Relaxed structures from a DFT study of GaEt3 adsorbed on bare In0.5Ga0.5As(110)

They can include metastable forms and reference structures, such as a clean host or a free molecule. Learned potentials proposed many of the starting structures, and made any amorphous part.

A slab (As30C6Ga16H15In15), relaxed in r2SCAN+rVV10 with the first 24 atoms held:
82
Lattice="10.1604 0 0 -0.0606 14.3474 0 0 0 30" pbc="T T F"
As 9.29 2.441 5
As 2.495 7.223 5.001
As 5.863 12.005 5.002
As 2.868 0.101 5.187
As 6.235 4.884 5.186
As 9.6 9.665 5.185
In 0.324 0.246 5.726
In 3.692 5.027 5.726
In 7.057 9.808 5.729
Ga 7.025 2.679 5.833
Ga 0.23 7.46 5.834
Ga 3.598 12.243 5.835
As 5.894 1.146 7.337
In 0.028 3.471 7.277
As 9.26 5.927 7.338
In 3.393 8.253 7.279
As 2.467 10.711 7.339
In 6.761 13.036 7.279
Ga 3.418 1.101 7.382
Ga 6.785 5.884 7.382
Ga -0.008 10.668 7.379
As 2.648 3.445 7.492
As 6.013 8.226 7.495
As 9.381 13.01 7.493
As 5.931 4.767 9.437
As 9.287 9.547 9.434
As 2.501 14.335 9.437
In 6.855 2.315 9.479
As 9.478 2.276 9.533
Ga 3.449 4.683 9.489
As 2.674 7.049 9.535
In 0.047 7.088 9.49
Ga 6.806 9.464 9.489
As 6.041 11.83 9.534
In 3.415 11.879 9.485
Ga 0.018 14.261 9.482
As 2.544 3.521 11.478
As 5.901 8.266 11.47
Ga 6.826 13.084 11.531
As 9.286 13.106 11.482
As 6.088 1.055 11.62
Ga 0.077 3.454 11.595
As 9.429 5.796 11.633
Ga 3.433 8.22 11.597
As 2.613 10.561 11.612
In 3.464 1.065 11.686
In 6.797 5.792 11.726
In -0.011 10.633 11.69
Ga 0.34 7.361 13.139
Ga 3.596 12.159 13.125
In 0.284 0.271 13.291
In 3.674 5.017 13.271
In 7.066 9.719 13.256
Ga 7.091 2.48 13.354
As 5.975 12.062 13.62
As 9.508 2.64 13.78
As 2.68 7.374 13.792
As 6.133 4.642 14.015
As 9.53 9.426 13.988
As 2.71 14.23 13.963
H 7.362 0.762 14.611
H 9.166 12.659 14.679
H 5.594 1.148 14.853
C 6.54 0.879 15.335
H 3.68 11.299 15.681
C 9.259 12.994 15.724
H 9.352 14.09 15.739
Ga 6.29 13.267 15.898
H 0.046 12.589 16.095
H 7.056 2.793 16.322
C 6.902 1.733 16.547
H 7.99 11.455 16.54
C 8.041 12.549 16.528
C 4.083 11.411 16.697
H 4.84 10.631 16.815
H 3.883 13.565 16.757
C 4.652 12.808 16.931
H 7.818 1.369 17.02
H 6.109 1.679 17.296
H 3.26 11.175 17.378
H 8.159 12.857 17.573
H 4.946 12.905 17.983

A slab (As30C6Ga16H15In15), relaxed in r2SCAN+rVV10 with the first 24 atoms held:
82
Lattice="10.1604 0 0 -0.0606 14.3474 0 0 0 30" pbc="T T F"
As 9.29 2.441 5
As 2.495 7.223 5.001
As 5.863 12.005 5.002
As 2.868 0.101 5.187
As 6.235 4.884 5.186
As 9.6 9.665 5.185
In 0.324 0.246 5.726
In 3.692 5.027 5.726
In 7.057 9.808 5.729
Ga 7.025 2.679 5.833
Ga 0.23 7.46 5.834
Ga 3.598 12.243 5.835
As 5.894 1.146 7.337
In 0.028 3.471 7.277
As 9.26 5.927 7.338
In 3.393 8.253 7.279
As 2.467 10.711 7.339
In 6.761 13.036 7.279
Ga 3.418 1.101 7.382
Ga 6.785 5.884 7.382
Ga -0.008 10.668 7.379
As 2.648 3.445 7.492
As 6.013 8.226 7.495
As 9.381 13.01 7.493
As 5.928 4.769 9.437
As 9.298 9.551 9.435
As 2.493 14.329 9.437
In 6.843 2.314 9.482
As 9.469 2.266 9.533
Ga 3.445 4.696 9.481
In 0.062 7.098 9.479
As 2.684 7.059 9.534
Ga 6.817 9.466 9.489
As 6.042 11.832 9.535
In 3.415 11.87 9.491
Ga 0.012 14.247 9.488
Ga 0.094 3.519 11.53
As 2.553 3.542 11.481
As 5.913 8.304 11.479
As 9.268 13.05 11.47
As 6.042 0.997 11.611
As 9.456 5.838 11.62
Ga 3.446 8.238 11.595
As 2.636 10.579 11.633
Ga 6.801 13.003 11.597
In 3.418 1.069 11.69
In 6.832 5.848 11.685
In 0.005 10.575 11.725
Ga 7.025 2.595 13.123
Ga 3.708 12.145 13.139
In 0.333 0.156 13.256
In 3.652 5.055 13.29
In 7.042 9.801 13.271
Ga 0.3 7.263 13.354
As 9.403 2.498 13.621
As 2.717 7.425 13.78
As 6.048 12.158 13.792
As 6.139 4.666 13.962
As 9.502 9.425 14.014
As 2.737 14.21 13.988
H 0.575 5.543 14.605
H 2.432 3.108 14.673
H 8.971 5.939 14.856
C 9.918 5.666 15.332
H 7.124 1.732 15.695
C 2.529 3.436 15.719
H 2.625 4.532 15.739
Ga 9.722 3.708 15.899
H 3.477 3.028 16.084
H 0.284 7.578 16.318
H 1.265 1.895 16.535
C 1.314 2.989 16.525
C 0.131 6.518 16.542
C 7.516 1.859 16.713
H 7.315 4.013 16.745
H 8.272 1.08 16.849
C 8.083 3.258 16.933
H 1.049 6.152 17.008
H 9.503 6.464 17.298
H 6.687 1.632 17.389
H 1.434 3.296 17.57
H 8.373 3.369 17.985

A slab (As30C6Ga16H15In15), relaxed in r2SCAN+rVV10 with the first 24 atoms held:
82
Lattice="10.1604 0 0 -0.0606 14.3474 0 0 0 30" pbc="T T F"
As 9.29 2.441 5
As 2.495 7.223 5.001
As 5.863 12.005 5.002
As 2.868 0.101 5.187
As 6.235 4.884 5.186
As 9.6 9.665 5.185
In 0.324 0.246 5.726
In 3.692 5.027 5.726
In 7.057 9.808 5.729
Ga 7.025 2.679 5.833
Ga 0.23 7.46 5.834
Ga 3.598 12.243 5.835
As 5.894 1.146 7.337
In 0.028 3.471 7.277
As 9.26 5.927 7.338
In 3.393 8.253 7.279
As 2.467 10.711 7.339
In 6.761 13.036 7.279
Ga 3.418 1.101 7.382
Ga 6.785 5.884 7.382
Ga -0.008 10.668 7.379
As 2.648 3.445 7.492
As 6.013 8.226 7.495
As 9.381 13.01 7.493
As 5.928 4.763 9.434
As 9.292 9.547 9.432
As 2.504 14.338 9.445
In 6.849 2.307 9.483
As 9.473 2.274 9.532
Ga 3.445 4.678 9.492
As 2.677 7.048 9.535
In 0.051 7.088 9.487
Ga 6.811 9.472 9.483
As 6.041 11.836 9.532
In 3.416 11.88 9.486
Ga 0.022 14.262 9.48
As 2.539 3.509 11.485
As 5.899 8.277 11.46
Ga 6.847 13.073 11.532
As 9.299 13.114 11.472
As 6.066 1.038 11.632
Ga 0.073 3.443 11.596
As 9.442 5.795 11.629
Ga 3.434 8.227 11.594
As 2.63 10.574 11.624
In 3.43 1.044 11.724
In 6.813 5.823 11.697
In 0.001 10.642 11.68
Ga 0.346 7.372 13.131
Ga 7.134 2.584 13.188
In 3.676 5.028 13.249
In 7.069 9.728 13.241
Ga 3.606 12.165 13.16
In 0.216 0.174 13.417
As 5.997 12.07 13.627
As 9.49 2.612 13.778
As 2.684 7.377 13.789
As 6.143 4.656 13.98
As 9.535 9.433 13.971
As 2.695 14.217 14.011
H 9.118 12.584 14.539
H 5.802 1 14.782
H 8.795 14.257 15.193
C 8.905 13.186 15.432
C 6.089 1.156 15.832
H 7.119 1.532 15.855
H 5.044 10.146 15.887
Ga 6.997 12.688 15.968
H 5.45 1.96 16.21
H 0.768 13.195 16.32
H 7.547 10.206 16.377
C 9.896 12.919 16.561
H 4.841 13.883 16.616
C 5.889 14.202 16.615
H 9.9 11.857 16.813
C 5.439 10.333 16.893
C 6.853 10.91 16.851
H 5.39 9.382 17.432
H 4.74 11.018 17.378
H 9.62 13.469 17.464
H 6.216 0.024 17.665
H 7.228 11.044 17.873

A slab (As30C6Ga16H15In15), relaxed in r2SCAN+rVV10 with the first 24 atoms held:
82
Lattice="10.1604 0 0 -0.0606 14.3474 0 0 0 30" pbc="T T F"
As 9.29 2.441 5
As 2.495 7.223 5.001
As 5.863 12.005 5.002
As 2.868 0.101 5.187
As 6.235 4.884 5.186
As 9.6 9.665 5.185
In 0.324 0.246 5.726
In 3.692 5.027 5.726
In 7.057 9.808 5.729
Ga 7.025 2.679 5.833
Ga 0.23 7.46 5.834
Ga 3.598 12.243 5.835
As 5.894 1.146 7.337
In 0.028 3.471 7.277
As 9.26 5.927 7.338
In 3.393 8.253 7.279
As 2.467 10.711 7.339
In 6.761 13.036 7.279
Ga 3.418 1.101 7.382
Ga 6.785 5.884 7.382
Ga -0.008 10.668 7.379
As 2.648 3.445 7.492
As 6.013 8.226 7.495
As 9.381 13.01 7.493
As 5.929 4.763 9.435
As 9.291 9.547 9.432
As 2.501 14.337 9.444
In 6.849 2.307 9.484
As 9.473 2.275 9.531
Ga 3.447 4.679 9.492
As 2.676 7.049 9.536
In 0.049 7.088 9.488
Ga 6.809 9.471 9.483
As 6.04 11.834 9.531
In 3.414 11.882 9.485
Ga 0.018 14.262 9.482
As 2.541 3.512 11.483
As 5.899 8.275 11.461
Ga 6.834 13.07 11.533
As 9.292 13.114 11.478
As 6.073 1.042 11.627
Ga 0.075 3.445 11.593
As 9.434 5.793 11.628
Ga 3.432 8.228 11.596
As 2.626 10.574 11.623
In 3.441 1.048 11.715
In 6.804 5.81 11.709
In -0.001 10.643 11.68
Ga 0.342 7.364 13.129
In 7.077 9.717 13.243
Ga 3.6 12.166 13.159
Ga 7.09 2.539 13.282
In 3.668 5.025 13.26
In 0.232 0.209 13.386
As 5.989 12.054 13.633
As 9.491 2.626 13.768
As 2.679 7.378 13.789
As 6.131 4.664 13.998
As 9.538 9.43 13.974
As 2.691 14.22 14.005
H 9.002 12.799 14.507
H 5.514 0.88 14.596
H 7.194 1.361 15.051
C 6.254 0.885 15.4
C 8.842 13.227 15.51
H 9.148 14.288 15.525
Ga 6.827 13.339 15.73
H 4.296 11.427 16.214
H 5.456 2.654 16.421
H 0.534 12.425 16.378
C 5.719 1.611 16.627
H 9.286 11.39 16.568
C 9.614 12.431 16.556
H 3.933 13.006 16.894
H 4.817 1.115 16.994
C 4.494 12.084 17.068
C 5.989 12.349 17.231
H 6.445 1.613 17.444
H 6.53 11.409 17.383
H 9.448 12.838 17.555
H 4.06 11.598 17.947
H 6.166 12.948 18.132

A slab (As30C6Ga16H15In15), relaxed in r2SCAN+rVV10 with the first 24 atoms held:
82
Lattice="10.1604 0 0 -0.0606 14.3474 0 0 0 30" pbc="T T F"
As 9.29 2.441 5
As 2.495 7.223 5.001
As 5.863 12.005 5.002
As 2.868 0.101 5.187
As 6.235 4.884 5.186
As 9.6 9.665 5.185
In 0.324 0.246 5.726
In 3.692 5.027 5.726
In 7.057 9.808 5.729
Ga 7.025 2.679 5.833
Ga 0.23 7.46 5.834
Ga 3.598 12.243 5.835
As 5.894 1.146 7.337
In 0.028 3.471 7.277
As 9.26 5.927 7.338
In 3.393 8.253 7.279
As 2.467 10.711 7.339
In 6.761 13.036 7.279
Ga 3.418 1.101 7.382
Ga 6.785 5.884 7.382
Ga -0.008 10.668 7.379
As 2.648 3.445 7.492
As 6.013 8.226 7.495
As 9.381 13.01 7.493
As 5.919 4.758 9.428
As 9.292 9.547 9.434
As 2.498 14.338 9.442
In 6.853 2.305 9.485
As 9.479 2.276 9.539
Ga 3.435 4.684 9.491
As 2.675 7.048 9.529
In 0.05 7.086 9.49
Ga 6.807 9.479 9.483
As 6.04 11.842 9.534
In 3.416 11.88 9.483
Ga 0.014 14.257 9.485
As 2.559 3.542 11.497
As 5.888 8.328 11.477
As 9.26 13.084 11.471
As 6.061 1.019 11.627
Ga 0.091 3.454 11.599
As 9.434 5.796 11.641
In 6.805 5.886 11.647
Ga 3.421 8.23 11.586
As 2.639 10.575 11.617
Ga 6.796 13.023 11.592
In 3.434 1.072 11.703
In 0.014 10.63 11.689
Ga 7.139 2.583 13.135
Ga 0.339 7.384 13.138
Ga 3.697 12.144 13.127
In 0.298 0.24 13.242
In 7.039 9.828 13.249
In 3.637 4.995 13.371
As 9.474 2.585 13.782
As 2.682 7.396 13.778
As 6.037 12.17 13.789
As 6.208 4.682 13.936
As 9.509 9.437 13.967
As 2.701 14.185 13.963
H 2.379 2.716 14.567
H 5.587 1.376 14.869
H 1.994 4.34 15.144
C 2.575 3.434 15.367
C 5.47 1.741 15.9
Ga 4.549 3.498 15.916
H 7.484 2.532 16.23
H 4.764 6.68 16.179
H 4.799 1.006 16.36
H 7.328 0.813 16.592
C 6.807 1.775 16.639
H 0.939 2.67 16.59
C 2.009 2.872 16.689
H 3.265 6.177 16.941
H 2.495 1.933 16.965
C 4.349 6.217 17.079
C 4.946 4.834 17.315
H 6.031 4.895 17.43
H 2.139 3.575 17.515
H 6.665 2.019 17.694
H 4.544 6.902 17.91
H 4.566 4.41 18.253
